Computed values

* BiSrBa (I4/mmm, No. 139), under biaxial strain of +2% in the (001) plane: SevenNet-0 (machine-learned potential) energy difference ΔE with respect to the unstrained lattice 2.324 meV per atom, mean in-plane normal stress in the tension-positive convention 0.416 GPa
* AlY2Sc2N5 (R3m, No. 160), under biaxial strain of +2.25% in the (0001) plane: PET-OMAD-S (machine-learned potential) energy difference ΔE with respect to the unstrained lattice 15.15 meV per atom, mean in-plane normal stress in the tension-positive convention 8.851 GPa
* BeFeNi2 (P4/mmm), +0.75% biaxial strain in the (001) plane: DFT (PBE) magnetization M 0.80 μ_B/atom
* filled skutterudite Fe4BaSb12: DFT (PBEsol) density ρ 8.015 g cm⁻³, avg. NN distance rNN 2.586 Å, a 9.105 Å, mean bond length between the Ba site and its 12 nearest neighbours 3.418 Å [measured: a = 9.2 Å (filled skutterudite)]